Calculated properties

compound; space group; case; functional; remark; configurational energy (P-43m ordering taken as zero) [meV atom⁻¹]
Al4Sb3P; P-43m; P-42m order; PBE; doubtful: it includes the strain energy of another functional's geometry; -0.014